Simulation summary

Compound  Case  Method  Remark  Initial-state O 1s binding-energy shift (relative to its element's mean in the defect-free film) [eV]  Initial-state O 1s binding-energy shift (relative to the same atom without the defect) [eV]
amorphous InGaZnO4 generated with a cooling rate of 3 K/ps  O atom (bonded to 2 In and 1 Ga; 2.63 Å from the defect) at interstitial H (charge -1; as H on metal; nearest metals Zn at 1.6 Å, In at 1.8 Å, In at 3.4 Å, In at 3.4 Å and Zn at 3.4 Å)  r²SCAN  not checked against measurements; a learned potential made the glass; usually not the lowest form at this charge; includes a lasting rearrangement of the glass; without the cell's charged background, about 0.2 eV higher per unit of positive charge; with the core hole its sign may differ  -0.68  -0.03